Within r2SCAN meta-GGA, a Ga atom (with a share of the trapped electrons; neighbours O at 1.88, 1.90, 2.05 and 2.16 Å; nearest metal Zn at 2.91 Å; 1.86 Å from the defect) at an O vacancy (charge 0; the missing O was bonded to 1 In, 1 Ga and 1 Zn; nearest metals Zn at 1.6 Å, Ga at 1.9 Å, In at 1.9 Å, Ga at 2.6 Å and Ga at 3.0 Å) in InGaZnO4 with an amorphous structure (remark: a learned potential made the glass) is found to have an increase in s-electron count within the atomic sphere relative to the same atom without the defect of 0.06.